According to r2SCAN+rVV10, ULi3Te4 (P2/c) has an enthalpy of formation of -0.99 eV/atom.